First-principles data

According to r2SCAN+rVV10, P42/mnm MgF2(101) on Fdd2 PtF4(010) has an ideal work of separation of 0.452 J/m^2, a shortest interatomic distance across the interface of 1.96 Å and an interfacial dipole shift of -3.60 eV.
According to r2SCAN+rVV10 with HSE06 band edges, monoclinic As2Te3 (001) with a cubic Mg2Sn (111) overlayer has a valence-band edge of Mg2Sn above that of As2Te3 of 0.517 eV and a conduction-band edge of Mg2Sn above that of As2Te3 of -0.107 eV.
At the r2SCAN+rVV10 level, Fm-3m ZrN(100) on P-3m1 PtSe2(0001), fit 2 shows an ideal work of separation of 1.49 J/m^2, a shortest interatomic distance across the interface of 2.76 Å and a contact potential difference of -2.82 eV.
At the r2SCAN+rVV10 level, a film of cubic NaCl (100) on cubic PbTiO3 (100) shows an ideal work of separation of 1.06 J/m^2, a shortest interatomic distance across the interface of 2.53 Å and an interfacial dipole shift of 0.361 eV.